Simulation summary

formula & case & functional & valence band maximum below the vacuum level [eV] \\
\hline
ZrMo2O8 & two-dimensional crystal & DFT-PBE & 8.80 \\